Simulation summary

Crystal & Symmetry & System & Theory & Remark & Result & experiment \\
\hline
C5Si3 & Cm, no. 8 & two-dimensional crystal, 1 layer & HSE06@PBE & doubtful: the k-points may have missed a band edge, or a crossing of bands & ionization energy 5.43 eV & - \\
CoNi3Si8 & Cmmm & neutral Ni vacancy (site 2 of 2), 24-atom cell, from the pure elements & DFT-r2SCAN & - & defect formation enthalpy ΔHf 2.95 eV & - \\
WMoSi4 & Cmmm & (010) surface, 11.8 Å film & SevenNet-0 (machine-learned potential) & - & surface formation energy 1.17 J/m^2 & - \\
defect chalcopyrite cadmium gallium selenide & I-4, no. 82 & neutral missing gallium atom (v_{Ga}) (site 1 of 2), 35-atom cell & PBEsol+D3 & - & largest on-site spin moment 0.427 μ_B & - \\
Sc-Hf-Cu compound ScHfCu2 & P4/mmm, no. 123 & (110) slab, 4.5 Å film & DFT-r2SCAN & - & average DOS within approximately ±0.2 eV of the Fermi level 1.131 states/eV per atom & - \\
CoNiSi2 (cobalt nickel silicide) & Pmc21, no. 26 & (010) slab, 11.7 Å film & DFT-PBE & - & average DOS within approximately ±0.2 eV of the Fermi level 0.500 states/eV per atom & - \\
MoSe2Te2W & P-6m2, no. 187 & neutral missing tungsten atom (v_{W}), 24-atom cell, from the pure elements & PET-OMat-S (machine-learned potential) & doubtful: it includes the strain energy of another functional's geometry & defect formation enthalpy ΔHf 1.74 eV & - \\
γ-MoC & P-6m2 & Fe substituting for Mo, 5.56% Fe & DFT-PBEsol & - & average DOS within approximately ±0.4 eV of the Fermi level 0.240 states/eV per atom & - \\
NiAs-type chromium(II) selenide & - & (10-10) slab, 13.1 Å film & CHGNet 0.3.0 (machine-learned potential) & not the ground state & surface formation energy 0.27 J/m^2 & - \\
magnesium germanium phosphide (MgGeP2) & I-42d, no. 122 & (110) slab, 4.1 Å film & rev-vdW-DF2 & - & ionization energy 5.79 eV & - \\
Pt4SSe4Te3 & P3m1, no. 156 & - & vdW-DF2 & - & average DOS within approximately ±0.4 eV of the Fermi level 0.299 states/eV per atom & - \\
LaMnSi2 (lanthanum manganese silicide) & Cmcm, no. 63 & (001) slab, 6.0 Å film & DFT-PBEsol & - & average DOS within approximately ±0.2 eV of the Fermi level 0.578 states/eV per atom; spin polarization P close to the Fermi level -22.28 %; largest on-site spin moment 2.690 μ_B & - \\
AsNb2P & Imm2, no. 44 & - & AM05 & - & average DOS within approximately ±0.4 eV of the Fermi level 0.277 states/eV per atom & - \\
SSeW & P-3m1, no. 164 & two-dimensional crystal, 4 layers & PBE+D3(BJ) & - & conduction band minimum below the vacuum level 4.35 eV & - \\
CaAl2Ge2 & P-3m1 & Zn substituting for Al, 1 in 12 & DFT (LDA) & doubtful: it includes the strain energy of another functional's geometry & ΔE_sub 0.34 eV & - \\
CrSi & P213 & - & DFT-PBE & - & ΔHf -0.29 eV atom⁻¹ & formation enthalpy -53.3 kJ/mol (298 K, Knudsen effusion mass spectrometry) \\
HfMoAs4 & Cm & (010) surface, 6.7 Å film & DFT-r2SCAN & - & WF 4.54 eV & - \\
wurtzite indium nitride & P63mc, no. 186 & (10-10) slab, 12.4 Å film & DFT-PBE & - & surface formation energy 1.19 J/m^2 & - \\
LaSbTe & P4/nmm, no. 129 & substitutional lead impurity at the antimony site (Pb_{Sb}), 1 in 8 & DFT-PBE & doubtful & average DOS within approximately ±0.4 eV of the Fermi level 0.266 states/eV per atom & - \\
HfZrTi2N4 (hafnium zirconium titanium nitride) & P-1, no. 2 & substitutional bismuth impurity at the titanium site (Bi_{Ti}), 1 in 8 & r2SCAN+SOC & - & average DOS within approximately ±0.4 eV of the Fermi level 0.368 states/eV per atom & - \\
SSeSn & - & neutral antisite selenium on the tin sublattice (Se_{Sn}) in a sheet, under +2.4% of biaxial strain in its plane, 36-atom cell, from the pure elements & MACE-MPA-0 (machine-learned potential) & - & defect formation enthalpy ΔHf 1.82 eV & - \\
HfZrTi2Si8 (hafnium zirconium titanium silicide) & C222, no. 21 & - & DFT-PBEsol & - & average DOS within approximately ±0.4 eV of the Fermi level 0.344 states/eV per atom & - \\
CdHgSSe & P3m1, no. 156 & (11-20) slab, 8.6 Å film & PET-OMAD-S (machine-learned potential) & - & surface formation energy 0.24 J/m^2 & - \\
MoSSe & P3m1, no. 156 & two-dimensional crystal, 3 layers & DFT (LDA) & doubtful & ionization energy 4.89 eV & - \\
GeSi4Sn & Cm, no. 8 & (010) slab, 4.0 Å film, hydrogen-capped & WC & - & ionization energy 4.98 eV & - \\
LaNiBN & P4/nmm & S substituting for N, 25% S & AM05 & - & average DOS within approximately ±0.4 eV of the Fermi level 0.418 states/eV per atom & - \\
pyrite-type CdSe2 & Pa-3, no. 205 & - & DFT-PBE & - & lattice constant a 6.747 angstrom; crystallographic density Dx 5.847 g/cc; mean NN distance 2.550 angstrom; shortest interatomic distance 2.398 angstrom & a = 6.615 Å (pyrite type, high-pressure phase) \\
W-Mo compound WMo & Imma, no. 74 & (001) slab, 8.9 Å film & EAM (force field) & - & surface formation energy 2.40 J/m^2 & - \\
BaFe2O8P2 & P-1, no. 2 & (100) slab, 12.1 Å film & vdW-DF-C09 & - & conduction band minimum below the vacuum level 4.55 eV & - \\
CsLuS2 & P63/mmc & (11-20) surface, 5.9 Å film & DFT-PBEsol & - & surface formation energy 0.65 J/m^2 & - \\
Ir-Cu-Al compound IrCuAl2 & - & slab model of the (110) surface, about 8 Å thick, with Ti for the outermost Al & DFT-PBE & - & total magnetic moment per atom 0.02 μ_B/atom & - \\
CrFeO3 (chromium iron oxide) & R32, no. 155 & neutral missing iron atom (v_{Fe}), 40-atom cell & DFT-PBE & - & total spin magnetic moment of the cell 2.083 μ_B; largest on-site spin moment 3.732 μ_B & - \\